First-principles data

HSE06 gives ordered Zn₀.₃₇₅Cd₀.₆₂₅Se₀.₅Te₀.₅ (Cm) a calculated smallest direct gap of 1.061 eV and a median of the energy distribution of optical transitions of 5.397 eV.
WC predicts that Cu4TeSeS6 (P1) has a calculated smallest direct gap of 0.837 eV.
Measurements on unstrained Ga2O3 (corundum, R-3c) find a smallest direct gap of 5.32 eV. HSE06 predicts that α-gallium oxide (+0.75% shear strain between [0001] and [11-20]) has a calculated smallest direct gap of 4.852 eV, an energy difference ΔE with respect to the unstrained lattice of 0.152 meV atom⁻¹ and a shear stress of 0.631 GPa.
HSE06 gives Ba1 Cl1 P1 Sr1 (R3m) a calculated smallest direct gap of 2.135 eV.
PBE0 predicts that Mo1 Pt2 Se5 Te1 (Cm) (+0.75% uniaxial strain along [010]) has a calculated smallest direct gap of 1.015 eV.
OFR2 predicts that Al1 Fe1 Ga1 (I4mm) (at 2 GPa) (remark: doubtful: the gap is so narrow that the bands may be crossed or inverted) has a calculated smallest direct gap of 0.527 eV.
revPBE0 gives Cs3 Ga1 O6 Tl2 (C2/m) (+1.5% biaxial strain in the (010) plane) a calculated smallest direct gap of 3.206 eV.
HSE06 gives C₄H₇BrINTe₂ (Cc) (-1% uniaxial strain along [001]) a calculated smallest direct gap of 2.776 eV, a hole conductivity effective mass (directional harmonic mean) of 2.262 m0, an energy difference ΔE with respect to the unstrained lattice of 0.013 meV atom⁻¹ and a uniaxial stress (+ tensile, − compressive) of -0.050 GPa.
AM05 gives Cs2LiRhF6 (Fm-3m) (on the lattice of Rb2LiRhF6) a calculated smallest direct gap of 1.802 eV.
HSE03 gives ordered BaZr₀.₇₅Ti₀.₂₅O₃ (P4/mmm) (at 2 GPa) a calculated smallest direct gap of 3.144 eV.
GLLB-SC predicts that bromosilane (Cmc2₁) has a calculated smallest direct gap of 8.254 eV.
GFN1-xTB (tight binding) predicts that HfGeSi4N8 (Pm) has a calculated smallest direct gap of 2.118 eV.